DFT results

formula & space group & case & theory & result \\
\hline
FeCO3 & C2/c & at 300 K & r2SCAN+U & lattice thermal conductivity within one 100 nm grain (a) 6.5 W/(m K); lattice thermal conductivity within one 100 nm grain (b) 6.0 W/(m K); lattice thermal conductivity within one 100 nm grain (c) 5.9 W/(m K) \\
h-boron nitride & P6$_{3}$/mmc, No. 194 & hole-type charge carriers & r2SCAN with spin–orbit coupling & highest power factor over relaxation time (300 K) 37 ×10¹⁰ W/(m K² s); highest power factor over relaxation time (600 K) 73 ×10¹⁰ W/(m K² s); highest power factor over relaxation time (900 K) 110 ×10¹⁰ W/(m K² s) \\
olivine-type Ca$_{2}$GeS$_{4}$ & - & at 300 K & r2SCAN+rVV10 & frequency below which heat is carried in 100 nm grains (50%) 59 cm-1; frequency below which heat is carried in 100 nm grains (90%) 153 cm-1 \\
Ta$_{2}$Mg$_{3}$O$_{8}$ & C2/c, No. 15 & hole-type charge carriers & HSE06 with spin–orbit coupling & Seebeck coefficient at 600 K (doping 1e+18 per cm³) 804 μV/K; Seebeck coefficient at 600 K (doping 1e+19 per cm³) 605 μV/K; Seebeck coefficient at 600 K (doping 1e+20 per cm³) 407 μV/K; Seebeck coefficient at 600 K (doping 1e+21 per cm³) 214 μV/K \\